(110)-oriented Zr2ZnIn surface (P4/mmm), 8.6 Å film; DFT-HSE06; calculated VBM–CBM gap 0.00 eV
NaBi2 (Fd-3m), point defect K_{Na}, 25% K; DFT-r2SCAN (remark: doubtful); electronic density of states near the Fermi level (within about 0.4 eV) 0.360 states/eV per atom
Nb2RhCo2 (P4/mbm), point defect Ag_{Rh}, 1 in 6; DFT-PBEsol; electronic density of states near the Fermi level (within about 0.4 eV) 0.804 states/eV per atom
(11-20)-oriented CaPtAs surface (P-6m2), 8.4 Å film; DFT-r2SCAN; surface energy γ 1.03 J/m2
Pt3TiTeSe7 (Cm); rVV10; E_f -0.47 eV atom⁻¹
Ag2ClBr (I-42d), point defect I_{Cl}, 1 in 8; DFT-r2SCAN; substitution energy 0.31 eV
Ba3MgTaNbO9 (P3m1), neutral point defect V_{Ba} (site 1 of 3), 30-atom cell, from the pure elements; r2SCAN+D3(BJ); formation energy 10.34 eV
TiPd2 (I4/mmm), point defect Ta_{Pd}, 1 in 18; DFT-HSE06; electronic density of states near the Fermi level (within about 0.4 eV) 0.486 states/eV per atom
SnGeSi2O8 (P2), neutral Si vacancy (site 2 of 2), 24-atom cell; RS-DDH (remark: doubtful); calculated width of the largest electronic gap close to E_F 2.966 eV
La3RhPt2Sn3 (P31m), neutral Pt interstitial, 27-atom cell, from the pure elements; rMS-RPBEl (remark: doubtful: it includes the strain energy of another functional's geometry); formation energy 1.65 eV
(110)-oriented MgLa2Zn surface (Fm-3m), 5.4 Å film; DFT-HSE06; WF 3.14 eV
Ti5Te8 (C2/m), neutral point defect Ti_{i}, 26-atom cell; DFT-PBEsol; electronic density of states near the Fermi level (within about 0.4 eV) 0.848 states/eV per atom
GaAl2BAs4 (R3m), point defect Sn_{Ga}, 1 in 4; PET-OMat-S (machine-learned potential); substitution energy 1.22 eV
Ba2Pd6CuP (R-3m), (11-20) surface, 6.8 Å film; DFT-r2SCAN; average nearest-neighbor distance ⟨d_NN⟩ 2.501 angstrom; distance between the top and bottom atomic planes of the slab 5.471 angstrom; minimum distance between any two atoms 2.301 angstrom
Hf2SnSe6, point defect Pb_{Sn} in a sheet, 1 in 4; r2SCAN+rVV10; conduction band minimum below the vacuum level 5.97 eV
Cs2HfBr4ClI (I4mm); DFT-PBEsol (remark: doubtful); m_e* 1.39 m_e
Ba4Mg5Y, (110) surface slab, about 12 Å thick (on the ordered crystal's own axes), with Ca for the outermost Ba; DFT-PBEsol; WF 3.03 eV
(001)-oriented Sr2O5I surface (C2), 11.3 Å film; DFT-PBEsol; surface energy γ 0.50 J/m2
Sr2SnS3 (C2/c), (100) surface, 12.6 Å film; DFT-r2SCAN (remark: doubtful: it includes the strain energy of another functional's geometry); surface energy γ 0.83 J/m2
KIrS2 (P-3m1); DFT-r2SCAN; E_f -0.89 eV atom⁻¹
Ag5ZnIn (P4/mmm); r2SCAN+SOC; electronic density of states near the Fermi level (within about 0.4 eV) 0.327 states/eV per atom
Sc4SbBi3 (P2/c); DFT-PBEsol; electronic density of states near the Fermi level (within about 0.4 eV) 0.222 states/eV per atom
Ta4NbN5 (Cm); r2SCAN+SOC; electronic density of states near the Fermi level (within about 0.4 eV) 0.042 states/eV per atom
MgRh4Al3 (P4/mmm), neutral point defect Rh_{Al} (site 2 of 3), 32-atom cell; DFT-r2SCAN; avg. 1NN radial relaxation around the defect (+ outward, − inward) 0.038 angstrom; maximum host-atom displacement Δr_max 0.043 angstrom